{"compound": "BaSrNI", "space_group": "R-3m", "method": "r2SCAN+rVV10", "mean phonon frequency (Ba) [cm-1]": 91, "mean phonon frequency (Sr) [cm-1]": 118, "mean phonon frequency (N) [cm-1]": 264, "mean phonon frequency (I) [cm-1]": 78}
{"compound": "pekovite (SrSi2B2O8)", "method": "DFT (r2SCAN)", "mean phonon frequency (Sr) [cm-1]": 133, "mean phonon frequency (Si) [cm-1]": 610, "mean phonon frequency (B) [cm-1]": 832, "mean phonon frequency (O) [cm-1]": 557}
{"compound": "RbBO2", "space_group": "R-3c", "method": "DFT (r2SCAN)", "mean phonon frequency (Rb) [cm-1]": 87, "mean phonon frequency (B) [cm-1]": 898, "mean phonon frequency (O) [cm-1]": 490}
{"compound": "Ga4GeSb2Te", "space_group": "I-42m", "method": "r2SCAN+rVV10", "mean phonon frequency (Ga) [cm-1]": 161, "mean phonon frequency (Ge) [cm-1]": 182, "mean phonon frequency (Sb) [cm-1]": 132, "mean phonon frequency (Te) [cm-1]": 111}
{"compound": "CaGa2Sb2O7", "space_group": "R32", "method": "DFT (r2SCAN)", "mean phonon frequency (Ca) [cm-1]": 190, "mean phonon frequency (Ga) [cm-1]": 252, "mean phonon frequency (Sb) [cm-1]": 165, "mean phonon frequency (O) [cm-1]": 429}
{"compound": "Y2Al3Si2", "space_group": "C2/m", "method": "DFT (r2SCAN)", "mean phonon frequency (Y) [cm-1]": 162, "mean phonon frequency (Al) [cm-1]": 224, "mean phonon frequency (Si) [cm-1]": 285}
{"compound": "MgNi2AsO6", "space_group": "P1", "method": "r2SCAN+U", "mean phonon frequency (Mg) [cm-1]": 322, "mean phonon frequency (Ni) [cm-1]": 270, "mean phonon frequency (As) [cm-1]": 303, "mean phonon frequency (O) [cm-1]": 490}
{"compound": "Chevrel-phase Mo3S4", "method": "DFT (r2SCAN)", "mean phonon frequency (Mo) [cm-1]": 197, "mean phonon frequency (S) [cm-1]": 287}
{"compound": "HfGeS3", "space_group": "Pnma", "method": "r2SCAN+rVV10", "mean phonon frequency (Hf) [cm-1]": 112, "mean phonon frequency (Ge) [cm-1]": 129, "mean phonon frequency (S) [cm-1]": 255}
{"compound": "BaS2", "space_group": "C2/c", "method": "r2SCAN+rVV10", "mean phonon frequency (Ba) [cm-1]": 88, "mean phonon frequency (S) [cm-1]": 206}
{"compound": "C10H16N2O8", "space_group": "P-1", "method": "r2SCAN+rVV10", "mean phonon frequency (C) [cm-1]": 874, "mean phonon frequency (H) [cm-1]": 1708, "mean phonon frequency (O) [cm-1]": 489, "mean phonon frequency (N) [cm-1]": 719}
{"compound": "Mg2Rh3O8", "space_group": "C2/m", "method": "DFT (r2SCAN)", "mean phonon frequency [cm-1]": 380, "Debye temperature of the mean phonon frequency [K]": 729, "widest phonon gap [cm-1]": 11, "zero point energy [meV/atom]": 70.7, "isochoric specific heat at 298 K [J/(g K)]": 0.498}